NaHCN2 (Pbcm), P_N center (4-fold site), 6.25% P-doped / hybrid DFT (HSE06) / calculated widest gap near the Fermi level 4.280 eV / calculated gap between filled and empty levels 4.280 eV
Pd8AuSn2 (Immm), (001) surface, 12.0 Å film / rev-vdW-DF2 (remark: doubtful: it includes the strain energy of another functional's geometry) / surface energy 1.52 J/m2
Pb3SeTe2 (Pmmn) / HSE12 / calculated smallest direct gap 1.139 eV
BaMg3 (P63/mmc), (0001) surface, 5.4 Å film / SCAN+rVV10 (remark: doubtful: it includes the strain energy of another functional's geometry) / surface energy 0.56 J/m2
CuLi5 (Amm2) / PET-MAD-S 1.6 (machine-learned potential) / volume 16.6 Å³/atom
Rh3Cu (I4/mmm), (100) surface, 9.3 Å film / PET-OMat-S (machine-learned potential) / surface energy 2.08 J/m2
VZr4CN4 (P1), neutral Vac_N center (site 4 of 4), pure-element reservoirs, 30-atom supercell / DFT (r2SCAN) / formation energy 3.54 eV
ZnVSrF6(11-20) surface (P312), 5.4 Å thick / vdW-DF-cx / largest spin moment on one atom 2.756 μB
Cu8Au(100) surface (I4/mmm), 11.6 Å thick / DFT (r2SCAN) / calculated band gap 0.00 eV
SnSi3CGe3 (Amm2), Bi_Si center (4-fold site), site fraction 1/12 / DFT (PBEsol) / substitution energy -0.16 eV
TiAl3-type InPd3 (I4/mmm), Ca_Pd center (site 2 of 2), site fraction 1/24 / TM (remark: doubtful: it includes the strain energy of another functional's geometry) / substitution energy 0.08 eV
ordered HfS0.2Se1.8 (P3m1), neutral O_i center, pure-element reservoirs, 45-atom supercell / DFT (PBEsol) (remark: doubtful: it includes the strain energy of another functional's geometry) / formation energy -1.99 eV
In4GaAs2Sb3 (Imm2), (100) surface, 6.7 Å film / hybrid DFT (HSE06) / calculated smallest direct gap 1.046 eV
PtLaSb (P63mc) / DFT (PBEsol) / density of states within about 0.4 eV of the Fermi level 0.373 states/eV per atom
Hf2Ta3VC6 (C2/m), (100) surface, 4.7 Å film / DFT (r2SCAN) / density of states within about 0.2 eV of the Fermi level 0.568 states/eV per atom
Zr2C (R-3m) / DFT (LDA) / density of states within about 0.2 eV of the Fermi level 0.543 states/eV per atom / mean Fermi velocity 3.839 10⁵ m/s